Computed values

- monoclinic Al₇InN₈ in Cm, Taᵢ, ordered alloy: r2SCAN with HSE06 band edges (remark: a lower state may be missing; an unsure finite-size correction; such peaks were too low in GaN) peak photon energy emitted if hole capture by the +2 charge state is radiative 2.01 eV
- ZrCp(NMe2)3 adsorbed on bare Mo(110), non-dissociative adsorption, θ = 0.89 nm⁻²: vdW-DF2 (remark: the same calculation in r2SCAN+rVV10 missed its lab check) adsorption energy E_ads (negative = exothermic) -1.58 eV
- gas-phase ion-pair formation e⁻ + MoCl2(PMe3)2 → MoCl(PMe3)2⁺ + Cl⁻ + e⁻: r2SCAN-D4//ωB97X-D3(BJ) (remark: not checked against measurements; a ground state's spin is unsure) reaction threshold energy from thermochemistry at 0 K 6.12 eV
- amorphous Ga-Zn mixed oxide with a molar Ga-to-Zn ratio of 1:5, O atom (bonded to 1 Ga and 3 Zn; 3.85 Å from the defect) at an O vacancy (charge 0; the missing O was bonded to 1 Ga and 2 Zn; nearest metals Ga at 1.6 Å, Zn at 1.7 Å, Zn at 2.4 Å, Zn at 2.8 Å and Zn at 2.8 Å): r2SCAN meta-GGA (remark: not checked against measurements; a learned potential made the glass; with the core hole its sign may differ) O 1s binding energy shift in the initial-state approximation, relative to the O mean in the pristine film 0.40 eV, O 1s BE shift (initial state only, same atom, defective minus pristine) 0.01 eV
- a 5-layer stack of MoS2 in AbA BcB CbC BcB CbC stacking, sites lettered from the bottom, anions in capitals: r2SCAN+rVV10 lattice constant (fixed at the monolayer value) 3.171 Å
- Si–N bond cleavage by H₃PO₄ together with H₃O⁺ in the silicon nitride cluster model Si(NH₂)₃-N(SiH₃)₂ in aqueous solution, 3 more waters included explicitly, 1 mol dm⁻³ etchant with its components already associated, proceeds associatively: PBE0-D3(BJ)/SMD//B3LYP-D4 (remark: this method missed its lab check) ΔG_RC relative to isolated reactants (T = 25 °C) -43.1 kJ mol⁻¹, Gibbs free energy of the first transition state (Si-O bond formation) relative to the separated reactants at 25 °C -21.0 kJ mol⁻¹, ΔG(INT1, adduct) at 25 °C relative to separated reactants -104.5 kJ mol⁻¹, ΔG of the second intermediate vs. separated reactants (adduct, 25 °C) -87.0 kJ mol⁻¹, free-energy change at 25 °C on going from the isolated reactants to the third transition state (formation of the Si-O bond) -75.5 kJ mol⁻¹, Int3 adduct free energy vs. free reactants (25 °C) -115.1 kJ mol⁻¹
- pristine cobalt (0001) substrate, Si atom (bonded to N and 3 C) of intact adsorbed SiMe3(NMe2), coverage = 1.19/nm2: RPBE ΔSCF on r2SCAN+rVV10 geometries (remark: not checked against measurements; the hole is probably overscreened in this small cell) core-level Si 2p3/2 binding-energy shift (relative to Si bonded to N and 3 C in gaseous SiMe3(NMe2), after adding the adsorbate-free surface's work function) 0.05 eV
- otherwise hydrogen-covered (000-1) face of 4H-SiC with bilayer steps, reaction C2H2(g) → C2H2* (addition to dangling bonds; one C atom bonds to the bare site) at a bare Si atom at a step's edge, adjacent Si-H group, surface supercell of 2.62 nm²: transition-state theory on ωB97M-V//r2SCAN+rVV10 with a CCSD(T) cluster correction (remark: r2SCAN+rVV10 missed its lab check on barriers; a lower path may exist) log rate (base 10, s⁻¹ per free site) with the gas at 1 Torr as the initial state, at 1100 °C 4.1, log rate (base 10, s⁻¹ per free site) with the gas at 1 Torr as the initial state, at 1350 °C 4.2, log rate (base 10, s⁻¹ per free site) with the gas at 1 Torr as the initial state, at 1600 °C 4.2